Within DFT (PBEsol), the indium gold sulfide InAuS3 (Cc, #9) (ε_biax = -0.75% in the (001) plane) is found to have a mean electron effective mass of 0.69 electron masses.
Within PET-OMat-S (machine-learned potential), the calcium titanium platinum oxide Ca2TiPtO6 (C2/m, #12) is found to have a volume of 11.6 Å³ per atom.
Fe5PtNi4 intermetallic (P4/mmm, #123) was studied in DFT-LDA, where its net magnetic moment equals 1.56 μB per atom.
Within r2SCAN meta-GGA, a 2D form of titanium tin tantalum sulfide TiSnTaS6 is found to have a formation energy of -1.01 eV per atom.
Within MACE-MPA-0 (machine-learned potential), HgHfCO (P3m1, #156) is found to have a volume of 16.7 Å³ per atom.
Within PET-OMat-S (machine-learned potential), CoAuCu2Sn4 intermetallic (P3m1, #156) is found to have a lowest optical phonon at the zone centre (negative if imaginary) of 56.87 cm⁻¹.
Within DFT (PBE), FeCoNi6 intermetallic (P4/mmm, #123) (remark: doubtful: it includes the strain energy of another functional's geometry) is found to have a formation energy of -0.01 eV per atom.
NbSiC2 (P3m1) was studied in PET-OMat-S (machine-learned potential) (remark: without LO-TO splitting), where its highest zone-center phonon frequency equals 763 cm⁻¹.
Sn5SeTe4 (I4/mmm, #139) was studied in PET-OMAD-S (machine-learned potential), where its volume equals 30.1 Å³ per atom.
Within r2SCAN meta-GGA, TiGeSiO6 (P2, #3) ((001) plane strained biaxially by -3%, remaining dimensions unchanged) (remark: doubtful) is found to have a mean electron effective mass of 4.01 electron masses.
SnSi2O6 (C222, #21) was studied in r2SCAN meta-GGA (remark: doubtful: it includes the strain energy of another functional's geometry), where its formation energy equals -2.50 eV per atom.
SnHgSTe (R3m, #160) was studied in HSE06 hybrid DFT (remark: doubtful: the step to a band edge, which was taken from another method's bands, may not hold here), where its calculated smallest direct gap equals 0.744 eV.
the cobalt nickel fluoride CoNi2F6 (P42/mnm, #136) was studied in PBE+U, where its volume equals 11.7 Å³ per atom.
Be2YN2Cl (P-6m2, #187) was studied in MS2 (remark: doubtful), where its hole mass (harmonic mean over directions) equals 1.188 m_e.
CaPt (P213) was studied in DFT (PBE), where its calculated band gap equals 0.00 eV.
CdZnSSe (Pmm2) (at 1.5 GPa) was studied in LDA (VWN), where its mean electron effective mass equals 0.09 electron masses.
Within SevenNet-l3i5 (machine-learned potential), Ga2InBAs4 (Pm, #6) (ε_biax = +3.6% in the (001) plane) is found to have a volume of 23.3 Å³ per atom.
Experimentally, NaSbTe2 (cubic, Fm-3m) has a density of 5.24 g/cm³ (X-ray density, metastable, quenched). Within DFT (PBEsol), NaSbTe2 (P4/mmm) is found to have a density of 5.669 g/cm³, a mean distance to the nearest neighbour of 3.052 Å, a lattice constant a of 4.381 Å, a lattice constant c of 6.103 Å and a shortest distance from Na to another atom of 3.052 Å.
the barium titanium tin oxide Ba3Ti2SnO9 (Cmmm, #65) (ε_biax = -2% in the (001) plane) was studied in rigid-ion Morse (force field), where its energy relative to the unstrained cell equals 8.687 meV/atom and its mean in-plane stress, positive in tension equals -5.458 GPa.
Within PET-OMat-S (machine-learned potential), TaW (Pm-3m) is found to have a volume of 17.1 Å³ per atom.
Within DFT (PBE), NaLaHf2O6 (P4/mmm) is found to have a lowest optical phonon at the zone centre (negative if imaginary) of -76.22 cm⁻¹.
Within DFT (PBE), the chromium silver silicide CrAgSi (Pnma, #62) is found to have a volume of 15.5 Å³ per atom.
Mg5Se2Te3 (C2/m, #12) (shear strain of +2.25% between the [100] and [010] directions) was studied in PBE0, where its calculated band gap equals 2.14 eV.
As measured, BaB6 (Pm-3m) has a density of 4.32 g/cm³ (given as specific gravity) and a = 4.28 Å (CaB6 type, X-ray diffraction). Within DFT (PBE), barium hexaboride (Pm-3m, #221) is found to have a density of 4.287 g/cm³, a mean distance to the nearest neighbour of 1.956 Å, a lattice constant a of 4.278 Å and a mean distance from the Ba site to its 24 nearest neighbours of 3.150 Å.